Simulation summary

clean Ru(0001) surface, C atom (bonded to 3 H and Si; one of 2 alike) of intact adsorbed SiMe2Cl2, areal coverage of 0.99 per square nanometer by r2SCAN on r2SCAN+rVV10 geometries (remark: at best metastable, as a reacted form is lower) => ground-state Bader charge of C -0.74 e, CLS_max − CLS_min for C 1s over like atoms (initial state) 0.24 eV
rhodium silicide (Pnma, no. 62), argon diffusing interstitially, host Si pushed off its site and replaced by Ar in the relaxed initial state by DFT (r2SCAN) (remark: not checked against measurements; the small cell strains the interstitial, raising its energy; the small cell strains the saddle, raising its energy; a lower path may have been missed) => migration energy Em along [010] excluding zero-point energy 1.51 eV, zero-point-corrected activation energy for migration in the [010] direction 1.50 eV
CCCCC* on Al/Cu-terminated η2-CuAl(001), Miller indices in the b < c < a setting by RPBE//rev-vdW-DF2 (remark: the same calculation in rev-vdW-DF2 missed its lab check) => formation energy ΔEf with respect to gaseous CH4 and H2 10.55 eV
rutile germanium dioxide, antimony-aluminum pair (Sb_Ge–Al_Ge), charge 0, atom: Sb with 6 O at 1.93 to 1.97 Å, part of the defect by DFT (r2SCAN) => ground-state Bader charge of Sb 3.13 e